Computed values

Co5Ni2Ge4 (space group P3m1); DFT-r2SCAN; volume 12.2 Å³ per atom